Calculated properties

When SnHfSiO6 [P2] is calculated with GGA-PBE (remark: doubtful: it includes the strain energy of another functional's geometry), the energy relative to the composition-weighted average of SnSi2O6 and SnHf2O6 in their C222 forms is -3.682 meV atom⁻¹.